Simulation summary

| Crystal | Space group | System | Theory | Result |
|---|---|---|---|---|
| Zr2MnIr2CuAl2 | Fmm2 | +2.25% biaxial strain in the (100) plane | GGA-PBEsol | average DOS within approximately ±0.4 eV of the Fermi level 0.531 states/eV per atom; strain energy 13.63 meV per atom; average in-plane stress (σ_xx + σ_yy)/2 (tensile > 0) 6.393 GPa |
| Al3Si5N9O | Pbcm | - | HSE | formation energy from the elements -1.14 eV atom⁻¹ |
| BaSrAgBi intermetallic | F4̄3m | +2% biaxial strain in the (111) plane | r2SCAN0 | strain energy 4.207 meV per atom; average in-plane stress (σ_xx + σ_yy)/2 (tensile > 0) 1.121 GPa |
| AgFe₂SbTe₄ | Aem2 | -2.4% biaxial strain in the (001) plane | GGA-PBEsol | magnetic moment 0.04 μB per atom |